First-principles data

* orthorhombic ScNi in Cmcm: SevenNet-l3i5 (machine-learned potential) lowest optical phonon at the zone centre (negative if imaginary) 105.7 cm⁻¹
* monoclinic PtSBr2 in P21/m: rVV10 lowest optical phonon at the zone centre (negative if imaginary) 36.28 cm⁻¹
* rhombohedral InGa4PBi4 in R3m: PET-OMat-S (machine-learned potential) lowest optical phonon at the zone centre (negative if imaginary) 20.47 cm⁻¹
* tetragonal W5AlTa4 in P4/mmm, under biaxial strain of +1% in the (001) plane, other dimensions fixed: SevenNet-0 (machine-learned potential) lowest optical phonon at the zone centre (negative if imaginary) 41.79 cm⁻¹
* Mn4Pd3Pt in P4/mmm: PET-OMat-S (machine-learned potential) (remark: not the ground state) lowest optical phonon at the zone centre (negative if imaginary) 60.39 cm⁻¹
* cubic ZnNiRuZr in F-43m: BEEF-vdW lowest optical phonon at the zone centre (negative if imaginary) 167.2 cm⁻¹
* hexagonal Pt3BaSi2 in P6/mmm: GGA-PBEsol lowest optical phonon at the zone centre (negative if imaginary) -48.65 cm⁻¹
* tetragonal B2NP in P-4m2, under 6 GPa pressure: r²SCAN lowest optical phonon at the zone centre (negative if imaginary) 427.3 cm⁻¹, mean lattice thermal conductivity at 300 K 130.8 W/(m K), lattice thermal conductivity across the c axis at 300 K 130.9 W/(m K), lattice thermal conductivity along the c axis at 300 K 130.4 W/(m K), mean lattice thermal conductivity at 300 K with a single isotope of each element 139.9 W/(m K)
* trigonal Ti3SeO5 in P31m: r²SCAN+D3(BJ) (remark: doubtful: two programs disagree under rVV10) lowest optical phonon at the zone centre (negative if imaginary) 58.18 cm⁻¹
* w-BN in P63mc, +1.5% shear strain between [11-20] and [1-100]: r²SCAN lowest optical phonon at the zone centre (negative if imaginary) 486.5 cm⁻¹
* trigonal Na6OTe2 in P-3m1: r²SCAN+D3(BJ)-ATM lowest optical phonon at the zone centre (negative if imaginary) 47.15 cm⁻¹, mean electronic relative permittivity 4.329, long-wavelength refractive index (mean over directions) 2.081, birefringence (extraordinary less ordinary index) 0.046
* trigonal AlGa3PAs3 in P3m1: HSE lowest optical phonon at the zone centre (negative if imaginary) 53.12 cm⁻¹
* orthorhombic SnPdSb2 in Cmmm: HSE lowest optical phonon at the zone centre (negative if imaginary) 48.48 cm⁻¹
* CaNiPd in Imma: PET-OMat-S (machine-learned potential) lowest optical phonon at the zone centre (negative if imaginary) 91.89 cm⁻¹
* trigonal Mn2CaP2 in P-3m1: HSEsol (remark: doubtful: it relaxed to a cell whose proportions differ from the given one's by over 8%) lowest optical phonon at the zone centre (negative if imaginary) 126.7 cm⁻¹
* tetragonal CuLa2LiO2S2 in P-4m2, biaxial ε_∥ = +0.8%, (100) plane: GGA-PBEsol lowest optical phonon at the zone centre (negative if imaginary) 69.16 cm⁻¹, mean electronic relative permittivity 6.529, long-wavelength refractive index (mean over directions) 2.555
* tetragonal Bi2O2Te in I4/mmm: HSE lowest optical phonon at the zone centre (negative if imaginary) 25.33 cm⁻¹
* tetragonal In2Zn in I4/mcm: vdW-DF-cx lowest optical phonon at the zone centre (negative if imaginary) 59.47 cm⁻¹
* orthorhombic AlGaB2Sb4 in Amm2: r²SCAN lowest optical phonon at the zone centre (negative if imaginary) 56.30 cm⁻¹
* tetragonal AgLuO in P4/nmm: HISS lowest optical phonon at the zone centre (negative if imaginary) 37.38 cm⁻¹
* rhombohedral TlAsS2 in R3m: GGA-PBEsol lowest optical phonon at the zone centre (negative if imaginary) 49.31 cm⁻¹
* hexagonal Ag2Ti in P6/mmm: EAM (force field) lowest optical phonon at the zone centre (negative if imaginary) -31.32 cm⁻¹
* ScVO4 in P2/c: PET-OMat-S (machine-learned potential) lowest optical phonon at the zone centre (negative if imaginary) 82.39 cm⁻¹
* rhombohedral V2MoS6 in R-3, ε_[11-20] = +1.6%, uniaxial: rVV10 lowest optical phonon at the zone centre (negative if imaginary) -56.59 cm⁻¹